{"formula": "formation of solid NiSi from Ni(CO)4(g) and 2 SiH3Cl(g) with release of SiH2Cl2(g), 4 CO(g) and 2 H2(g)", "xc": "ωB97M-V with measured sublimation enthalpies and rev-vdW-DF2's formation energy of the solid", "remark": "this method missed its lab check", "reaction enthalpy at 298 K [eV]": -0.50}